First-principles data

compound; space group; system; method; remark; smallest-magnitude principal value of the ⁶⁹Ga hyperfine tensor [MHz]; intermediate-magnitude principal value of the ⁶⁹Ga hyperfine tensor [MHz]; ⁶⁹Ga principal hyperfine coupling constant (largest in magnitude) [MHz]
wurtzite GaN; P6_3mc; O_N-Fe_Ga complex, charge 0, spin 2, about Cs symmetry, nucleus: Ga with 4 N at 1.90 to 1.96 Å, 3.28 Å from the atom with the most spin; HSE06; the isotropic part lacks core polarization; -2.59; -4.11; -4.15